Computed values

Q: What does mBJ give for PdAl2F6 (Fm-3m)?
A: The hole effective mass m$_{h}$* harmonically averaged over directions is 2.102 m0.

Task: estimate the DFT-PBEsol result for ZrRu2Si2 (I4/mmm) (on the lattice of ZrNi2Si2).
Answer: phonon-limited basal-plane resistivity at 300 K 16.19 uOhm cm, e-ph resistivity at 300 K (I ∥ c) 10.62 uOhm cm, electron-phonon mass enhancement parameter λ 0.472 and electronic MFP λ$_{e}$ (T = 300 K) 5.917 nm

Task: estimate the DFT (r2SCAN) result for C$_{4}$KN$_{3}$ (No. 2).
Answer: calculated bandgap energy 4.17 eV

Task: estimate the rev-vdW-DF2 result for RbKNaRhH6 (P3m1).
Answer: ΔH$_{f}$ -0.34 eV/atom